First-principles data

Task: estimate the PBE result for Hf3Se4Te2 (space group C2/m) (at 1.5 GPa).
Answer: a-axis length 6.584 Å, lattice constant b 11.40 Å, c 6.523 Å, D_calc 7.507 g cm⁻³, average nearest-neighbor distance 2.715 Å and average distance from the Hf site to its 6 nearest neighbors 2.747 Å

Q: What does PBE give for cubic lithium hydride (LiH) (space group No. 225)?
A: The calculated band-gap energy is 2.97 eV.

Q: What does PBEsol give for SrCaPbTiO6 (space group I-4) (-2.25% biaxial strain in the (001) plane, other dimensions held)?
A: The energy difference ΔE with respect to the unstrained lattice is 13.81 meV per atom and the average in-plane stress (tensile positive) is -8.152 GPa.

Task: estimate the WC result for cubic ordered Hf0.5Zr0.5Mo2 (space group No. 216).
Answer: D(E) averaged from about 0.2 eV below to about 0.2 eV above EF 0.541 states/eV per atom

Task: estimate the PBE result for monoclinic ordered Mg0.25Zn0.75O (space group No. 8) (+1% uniaxial strain along [001]).
Answer: average volume per atom 12.3 Å3/atom

Task: estimate the PBEsol result for tetragonal HfO6Zr2 (space group No. 139).
Answer: heat of formation -3.53 eV/atom

Q: What does PBE give for rhombohedral BrKO3 (space group No. 160) (-3% biaxial strain in the (0001) plane, other dimensions held)?
A: The hole conductivity effective mass (directional harmonic mean) is 1.351 m0, the energy difference ΔE with respect to the unstrained lattice is 6.670 meV per atom and the average in-plane stress (tensile positive) is -1.760 GPa.

Q: What does LAK give for rhombohedral As2Ga5P2Sb (space group No. 160) (remark: doubtful: it includes the strain energy of another functional's geometry)?
A: The heat of formation is -0.41 eV/atom.

Q: What does MACE-MPA-0 (machine-learned potential) give for tetragonal AlFe2Mo (space group No. 139) (remark: doubtful)?
A: The heat of formation is -0.20 eV/atom.

Task: estimate the PET-OMat-S (machine-learned potential) result for ScBi2BO6 (space group R3).
Answer: incompressibility 68 GPa

Q: What does r2SCAN give for cubic Mg3P4Sb2 (space group No. 215) (+3.6% biaxial strain in the (001) plane) (remark: doubtful)?
A: The energy difference ΔE with respect to the unstrained lattice is 12.82 meV per atom.

Q: What does PBE give for a 2D slab of AlSbSe2Te (on the lattice of SbScSe2Te) (remark: doubtful)?
A: The IP is 5.25 eV.

Task: estimate the PBEsol result for rhombohedral Fe2Ni3 (space group No. 166) (-0.75% biaxial strain in the (0001) plane).
Answer: D(E) averaged from about 0.2 eV below to about 0.2 eV above EF 1.236 states/eV per atom, spin polarization P close to the Fermi level -39.78 %, max. atomic spin moment ms 2.339 μ_B, energy difference ΔE with respect to the unstrained lattice 1.884 meV per atom and average in-plane stress (tensile positive) -2.932 GPa

Task: estimate the LDA result for TaNbN2 (space group P3m1).
Answer: D(E) averaged from about 0.2 eV below to about 0.2 eV above EF 0.246 states/eV per atom and average Fermi velocity 3.474 10⁵ m/s

Task: estimate the PBE result for trigonal CrMo7N8 (space group No. 156).
Answer: D_calc 8.737 g cm⁻³, average nearest-neighbor distance 2.117 Å, a-axis length 5.720 Å, c 5.606 Å and average distance from the Cr site to its 6 nearest neighbors 2.129 Å

Q: What does PBE give for GeSiO4 (space group Cmmm) (+1.6% biaxial strain in the (001) plane) (remark: without LO-TO splitting)?
A: The ω_max(Γ) is 819 cm^-1.

Task: estimate the PBE result for tetragonal Ni8Pb2Sb (space group No. 123).
Answer: calculated E_CBM − E_VBM over the mesh k-points only (may exceed the true Eg, taken as 0 if below 0.1 eV) 0.00 eV

Q: What does PET-OMat-S (machine-learned potential) give for Ti2MoCu3 (space group P3m1)?
A: The average volume per atom is 14.3 Å3/atom.

Task: estimate the HSE06 result for rhombohedral AlInMgO4 (space group No. 160).
Answer: calculated lowest direct bandgap 4.500 eV

Q: What does WC give for tetragonal antimony tetroxide (SbO2) (space group No. 141) (remark: doubtful: it includes the strain energy of another functional's geometry)?
A: The ΔE (vs. C2/c phase) is 218.1 meV per atom.

Task: estimate the MACE-MPA-0 (machine-learned potential) result for FeCoB (space group Ima2).
Answer: wavenumber of the lowest-lying optical phonon at the Brillouin zone centre (negative if imaginary) 149.1 cm^-1

Q: What does r2SCAN give for orthorhombic titanium trialuminide (TiAl3) (space group No. 25)?
A: The heat of formation is -0.27 eV/atom.
As measured, TiAl3 (I4/mmm) has a formation enthalpy of -35 kcal/mol (298 K).

Task: estimate the PBE result for monoclinic CdMg2Te4Zn (space group No. 6).
Answer: average volume per atom 33.6 Å3/atom

Q: What does RPBE give for antiperovskite Co3InN (+2% uniaxial strain along [111], other dimensions held)?
A: The total magnetic moment per atom is 0.61 μ_B/atom.